Simulation summary

Formula  Symmetry  System  Theory  Result
rhombohedral W4MoAl2  R-3m  -  LDA  electronic DOS in a window of about ±0.4 eV centered on the Fermi energy 0.729 states/eV per atom
trigonal WNb5C2N4  P3m1  P_{N} (site 4 of 4), 1 out of 16  r2SCAN+SOC  electronic DOS in a window of about ±0.4 eV centered on the Fermi energy 0.293 states/eV per atom
GdSn3  P4/mmm  -  BEEF-vdW  electronic DOS in a window of about ±0.4 eV centered on the Fermi energy 0.882 states/eV per atom; maximum local spin moment 6.689 μB
MgIrRhAl  F-43m  neutral Ir-on-Rh antisite, 32-atom cell  r2SCAN  electronic DOS in a window of about ±0.4 eV centered on the Fermi energy 0.287 states/eV per atom
Ba5Al5Sn  P-6m2  Bi substituting for Sn, 1 in 4  OFR2  electronic DOS in a window of about ±0.4 eV centered on the Fermi energy 0.385 states/eV per atom
triclinic Sc6P2S3O  P-1  -  r2SCAN  electronic DOS in a window of about ±0.4 eV centered on the Fermi energy 0.388 states/eV per atom
orthorhombic SnCuPd2  Pmmm  -  r2SCAN+rVV10  electronic DOS in a window of about ±0.4 eV centered on the Fermi energy 0.434 states/eV per atom
L12 Co3Ta  -  -  PBEsol  electronic DOS in a window of about ±0.4 eV centered on the Fermi energy 1.101 states/eV per atom